DFT results

Ta3WRe4 (space group #229)
functional: PBE
magnetic moment: 0.00 μB/atom

γ-Li3N
functional: r2SCAN
magnetic moment: 0.00 μB/atom

Cs3KO (space group #194)
functional: PBE
magnetic moment: 0.00 μB/atom

Na3PS4 (space group I-42m)
functional: r²SCAN+rVV10
magnetic moment: 0.00 μB/atom